Within a collision-limit estimate on PBE0-D3(BJ), the gas-phase reaction MoF2 → MoF + F (remark: not checked against measurements) is found to have a log10 of the upper-bound first-order rate constant (s⁻¹) in the high-pressure limit at 200 °C of -38.8, a log10 of the upper-bound first-order rate constant (s⁻¹) in the high-pressure limit at 300 °C of -29.3 and a log10 of the upper-bound first-order rate constant (s⁻¹) in the high-pressure limit at 400 °C of -22.5.

the gas-phase reaction SbH2(iPr) → SbH2 + iPr was studied in a collision-limit estimate on CCSD(T)//PBE0-D3(BJ) (remark: not checked against measurements), where its log10 of the upper-bound first-order rate constant (s⁻¹) in the high-pressure limit at 200 °C equals -5.2, its log10 of the upper-bound first-order rate constant (s⁻¹) in the high-pressure limit at 300 °C equals -1.1 and its log10 of the upper-bound first-order rate constant (s⁻¹) in the high-pressure limit at 400 °C equals 1.8.

the gas-phase reaction [MgMe2]2 → 2 MgMe2 was studied in a collision-limit estimate on ωB97M-V//PBE0-D3(BJ) (remark: not checked against measurements), where its log10 of the upper-bound first-order rate constant (s⁻¹) in the high-pressure limit at 200 °C equals 5.5, its log10 of the upper-bound first-order rate constant (s⁻¹) in the high-pressure limit at 300 °C equals 7.4 and its log10 of the upper-bound first-order rate constant (s⁻¹) in the high-pressure limit at 400 °C equals 8.7.

the gas-phase reaction Pt(CO)3(PMe3) → Pt(CO)2(PMe3) + CO was studied in a collision-limit estimate on ωB97M-V//PBE0-D3(BJ) (remark: not checked against measurements), where its log10 of the upper-bound first-order rate constant (s⁻¹) in the high-pressure limit at 200 °C equals 12.1.

the gas-phase reaction SnCl3(NH2) → SnCl3 + NH2 was studied in a collision-limit estimate on ωB97M-V//PBE0-D3(BJ) (remark: not checked against measurements), where its log10 of the upper-bound first-order rate constant (s⁻¹) in the high-pressure limit at 200 °C equals -15.1, its log10 of the upper-bound first-order rate constant (s⁻¹) in the high-pressure limit at 300 °C equals -9.3 and its log10 of the upper-bound first-order rate constant (s⁻¹) in the high-pressure limit at 400 °C equals -5.3.

the gas-phase reaction SnH2Cl2 → SnHCl2 + H was studied in a collision-limit estimate on ωB97M-V//PBE0-D3(BJ) (remark: not checked against measurements), where its log10 of the upper-bound first-order rate constant (s⁻¹) in the high-pressure limit at 200 °C equals -16.1, its log10 of the upper-bound first-order rate constant (s⁻¹) in the high-pressure limit at 300 °C equals -10.3 and its log10 of the upper-bound first-order rate constant (s⁻¹) in the high-pressure limit at 400 °C equals -6.3.

the gas-phase reaction AlMe2(NEtMe) → AlMe2 + NEtMe was studied in a collision-limit estimate on ωB97M(2)//PBE0-D3(BJ) (remark: not checked against measurements), where its log10 of the upper-bound first-order rate constant (s⁻¹) in the high-pressure limit at 200 °C equals -24.8, its log10 of the upper-bound first-order rate constant (s⁻¹) in the high-pressure limit at 300 °C equals -17.1 and its log10 of the upper-bound first-order rate constant (s⁻¹) in the high-pressure limit at 400 °C equals -11.7.

the gas-phase reaction WF5Cl → WF4Cl + F was studied in a collision-limit estimate on PBE0-D3(BJ) (remark: not checked against measurements), where its log10 of the upper-bound first-order rate constant (s⁻¹) in the high-pressure limit at 200 °C equals -30.8, its log10 of the upper-bound first-order rate constant (s⁻¹) in the high-pressure limit at 300 °C equals -22.3 and its log10 of the upper-bound first-order rate constant (s⁻¹) in the high-pressure limit at 400 °C equals -16.3.

Within a collision-limit estimate on ωB97M(2)//PBE0-D3(BJ), the gas-phase reaction [Ti(OH)4]2 → 2 Ti(OH)4 (remark: not checked against measurements) is found to have a log10 of the upper-bound first-order rate constant (s⁻¹) in the high-pressure limit at 200 °C of 9.4, a log10 of the upper-bound first-order rate constant (s⁻¹) in the high-pressure limit at 300 °C of 11.2 and a log10 of the upper-bound first-order rate constant (s⁻¹) in the high-pressure limit at 400 °C of 12.5.

Within a collision-limit estimate on ωB97M-V//PBE0-D3(BJ), the gas-phase reaction Mo(NtBu)2(NMe2)2 → Mo(NtBu)2(NMe2) + NMe2 (remark: not checked against measurements) is found to have a log10 of the upper-bound first-order rate constant (s⁻¹) in the high-pressure limit at 200 °C of -12.8, a log10 of the upper-bound first-order rate constant (s⁻¹) in the high-pressure limit at 300 °C of -7.0 and a log10 of the upper-bound first-order rate constant (s⁻¹) in the high-pressure limit at 400 °C of -3.0.

Within a collision-limit estimate on r2SCAN-D4//PBE0-D3(BJ), the gas-phase reaction InMe3(OMe2) → InMe3 + Me2O (remark: not checked against measurements) is found to have a log10 of the upper-bound first-order rate constant (s⁻¹) in the high-pressure limit at 200 °C of 12.1 and a log10 of the upper-bound first-order rate constant (s⁻¹) in the high-pressure limit at 300 °C of 13.0.

Within a collision-limit estimate on CCSD(T)//PBE0-D3(BJ), the gas-phase reaction Lu(OEt)3 → Lu(OEt)2 + OEt (remark: not checked against measurements) is found to have a log10 of the upper-bound first-order rate constant (s⁻¹) in the high-pressure limit at 200 °C of -31.4, a log10 of the upper-bound first-order rate constant (s⁻¹) in the high-pressure limit at 300 °C of -22.7 and a log10 of the upper-bound first-order rate constant (s⁻¹) in the high-pressure limit at 400 °C of -16.6.